{"formula": "sodium potassium zinc sulfide NaKZnS2", "sg": "P3m1, #156", "xc": "PET-OMat-S (machine-learned potential)", "volume [Å³ per atom]": 25}